DFT results

B2 ScMg in Pm-3m by DFT (r2SCAN) -> volume 23.3 Å³ per atom